Q: What does hybrid DFT (HSE06) give for PbCN₂ (lead cyanamide) (space group Pnma)?
A: The calculated band gap is 2.52 eV.

Q: What does r2SCAN+U give for CaLaMnCrO6 (space group Pc)?
A: The elastic constant (C44) is 108 GPa, the elastic constant (C55) is 106 GPa, the elastic constant (C66) is 108 GPa, the elastic constant (C15) is -0.9 GPa, the elastic constant (C25) is 1.7 GPa and the elastic constant (C35) is -2.5 GPa.

Q: What does DFT (r2SCAN) give for CaTiTeO₆ (space group P-31c)?
A: The gap slope with pressure is 15.9 meV/GPa, the calculated gap slope with log volume is -1.58 eV, the calculated least direct gap slope with log volume is -1.45 eV and the hydrostatic bulk modulus is 99.5 GPa.

Q: What does hybrid DFT (HSE06) give for RbKAgBi (space group Amm2)?
A: The calculated least direct gap is 1.47 eV, the calculated band gap with spin-orbit coupling is 1.00 eV and the calculated least direct gap with spin-orbit coupling is 1.24 eV.

Task: estimate the r2SCAN+rVV10 shifted to the HSE06 gap result for CaPb₂SnSe₄ (space group P2/m).
Answer: refractive index at 589 nm (along b) 4.22, refractive index at 589 nm (at 48° from a) 4.28 and refractive index at 589 nm (at 29° from c) 4.56

Task: estimate the DFT (r2SCAN) result for In₆Sn₅ (space group C2/m).
Answer: electrons per atom (filled shells, In 5s) 1.3, band centre from the Fermi level (filled shells, In 5s) -4.91 eV, electrons per atom (filled shells, In 5p) 1.8, band centre from the Fermi level (filled shells, In 5p) -3.61 eV, electrons per atom (filled shells, Sn 5s) 1.5 and band centre from the Fermi level (filled shells, Sn 5s) -6.80 eV

Task: estimate the DFT (r2SCAN) result for Sr4ZnGa3 (space group Imm2).
Answer: field gradient Vzz (Zn) -6.41 ×10²¹ V/m², field gradient's asymmetry (Zn) 0.87, quadrupole coupling size (Zn) 18.9 MHz and highest NQR line (Zn) 5.11 MHz

Q: What does r2SCAN+SOC give for Ca₂Mg(BO₃)₂ (space group C2/m)?
A: The valence spin splitting is 0.00 meV, the valence spin splitting coefficient α is 0.00 eV Å, the conduction spin splitting is 0.00 meV and the conduction spin splitting coefficient α is 0.00 eV Å.